Computed values

Crystal	Symmetry	Case	Theory	Result
Bi2SnTe	I-42d, no. 122	-	r2SCAN	electronic DOS in a window of about ±0.2 eV centered on the Fermi energy 0.554 states/eV per atom
Ta3Cr	P4/mmm, no. 123	+1% biaxial strain parallel to (100)	MS1	electronic DOS in a window of about ±0.2 eV centered on the Fermi energy 1.127 states/eV per atom; ⟨vF⟩ 4.474 10⁵ m/s; strain energy Es 2.329 meV/atom; mean in-plane stress (negative in compression) 2.405 GPa